Calculations on orthorhombic RuReO₄ [#30] with r2SCAN yield a shear modulus of elasticity of 125 GPa and a Young's modulus of 322 GPa.